Calculated properties

Task: estimate the optB88-vdW//rev-vdW-DF2 result for the reaction SiBr2(CH3)2* → SiBr(CH3)2* + Br* on Mo(110) (remark: not checked against measurements).
Answer: reaction energy for separately adsorbed reactants and products -0.19 eV